{"compound": "CH adsorbate on Mo(321)", "method": "rev-vdW-DF2", "nearest surface Mo distance from adsorbate C [Å]": 2.19, "internal C-H bond length of the adsorbate [Å]": 1.11}